DFT results

Experimentally, Cl2Ti (CdI2 type, P-3m1) has a formation enthalpy of -515 kJ/mol. When Cl2Ti (R-3m, no. 166) is calculated with HSE06+D3, the energy of formation is -1.8 eV per atom.

We ran r2SCAN on CdGeO3 (I-4, no. 82) and found that its calculated least direct gap is 2.70 eV.

We ran r2SCANh on Be2MgSe5Zn2 (P1, no. 1) and found that its energy of formation is -1.0 eV per atom.

When BaHo2O5Pd (P4/mbm, no. 127) is calculated with PBE, the density is 8.63 g/cm³ and the energy above competing phases is 19 meV/atom.